DFT results

Ga$_3$RhIr$_2$Fe$_3$Ti$_2$Hf in Cm, no. 8 by OFR2 (remark: doubtful: it includes the strain energy of another functional's geometry) -> enthalpy of formation -0.6 eV atom⁻¹
InBa$_2$Te$_4$ in P2$_1$/m, no. 11 by DFT-HSE06 (remark: doubtful: it includes the strain energy of another functional's geometry) -> enthalpy of formation -1.3 eV atom⁻¹
PtLa$_2$As in Cmcm, no. 63 by WC (remark: doubtful: it includes the strain energy of another functional's geometry) -> enthalpy of formation -1.3 eV atom⁻¹
SnSi5C2 in Pmm2 by SCAN (remark: doubtful: it includes the strain energy of another functional's geometry) -> enthalpy of formation 0.6 eV atom⁻¹